1. monoclinic Cs$_{2}$Ti$_{3}$MnO$_{9}$ (No. 12): PBE+U lattice parameter a 22.12 Å, b 3.827 Å, c-axis lattice parameter 12.52 Å, interaxial angle β in the conventional cell 113.7 degrees
2. InGa2AlAs4 (P-4m2): PBE+D3(BJ) direction-averaged hole mass m$_{h}$ (harmonic mean) 0.068 m0